{"formula": "InBiSnTe₄", "case": "2D slab, in-plane εxx = εyy = -0.75%", "xc": "HSE06@PBE", "remark": "doubtful: the step to a band edge, which was taken from another method's bands, may not hold here", "ionization potential [eV]": 4.91}
{"formula": "Pt3Zn5", "sg": "Pmm2", "case": "-0.75% biaxial strain in the (001) plane", "xc": "PBE", "a-axis length [Å]": 4.507, "unit-cell parameter b [Å]": 5.593, "unit-cell parameter c [Å]": 4.671, "mass density [g/cc]": 12.86, "average nearest-neighbor distance ⟨dNN⟩ [Å]": 2.640, "shortest Zn–X distance (X in the first shell) [Å]": 2.616}
{"formula": "Mn₃PbNi₄O₁₂", "sg": "Im3̄, No. 204", "xc": "PBE+U", "net spin moment [μB per atom]": 0.76}
{"formula": "GaIn₅Te₂Se₄", "case": "2D slab, in-plane εxx = εyy = -3%", "xc": "LAK", "remark": "doubtful", "EA [eV]": 3.64}
{"formula": "SiGe", "sg": "Pmm2, No. 25", "case": "biaxially strained by -1.5% in the (001) plane", "xc": "r²SCAN", "strain energy per atom [meV atom⁻¹]": 5.038, "mean in-plane stress σ∥ (positive = tensile) [GPa]": -2.569}
{"formula": "ThIr5", "sg": "P6/mmm", "xc": "PBEsol", "mean density of states in a window of roughly ±0.2 eV centred on EF [states/eV per atom]": 1.099}
{"formula": "orthorhombic CoMnSi", "sg": "Pnma, No. 62", "case": "+3% [010]/[100] shear strain", "xc": "MACE-MPA-0 (machine-learned potential)", "strain energy per atom [meV atom⁻¹]": 4.512, "shear stress component [GPa]": 4.020}
{"formula": "TiZrBa₂O₆", "sg": "Pmm2, No. 25", "case": "uniaxial strain ε = +1.6% along [100]", "xc": "PET-OMat-S (machine-learned potential)", "average volume per atom [Å^3/atom]": 14.5}
{"formula": "AlGaInSb₃", "sg": "P3m1, No. 156", "xc": "PBE", "B0 [GPa]": 43}
{"formula": "fcc copper", "xc": "PBE", "mean density of states in a window of roughly ±0.2 eV centred on EF [states/eV per atom]": 0.298, "⟨vF⟩ [10⁵ m/s]": 10.90}
{"formula": "SnHfPb₂O₆", "sg": "Pmm2, No. 25", "xc": "PBE", "remark": "doubtful", "orientationally averaged effective hole mass (harmonic average) [m0]": 0.685}
{"formula": "Al₂Pt₂CoTi", "sg": "Amm2, No. 38", "xc": "PBE", "mean density of states in a window of roughly ±0.2 eV centred on EF [states/eV per atom]": 0.745, "spin polarization near the Fermi level [%]": 4.50, "maximum atom-resolved spin moment [μ_B]": 0.124}